Computed values

Si replacing Ga (Si_{Ga}) (9-fold site) in Nb₅Ga₄ (P6₃/mcm, No. 193) (1-in-16 replacement) was studied in DFT (PBEsol), where its substitution energy equals -0.7 eV.

Within DFT (r2SCAN), the (11-20) surface of Y3PS2 (P-3m1) (5.8 Å film) is found to have a surface energy of 1.3 J/m2.